DFT results

HfVCSi in P4/mmm, #123 was studied in PET-OMat-S (machine-learned potential), where its minimum optical phonon frequency ω$_{min}$ at the Γ point (imaginary modes negative) equals -225.6 cm^-1.
As measured, PbSe (Fm-3m) has a smallest direct gap of 0.29 eV (rocksalt, 300 K, direct). clausthalite (PbSe) was studied in GW (G0W0 from PBE), where its theoretical min. direct gap equals 0.361 eV.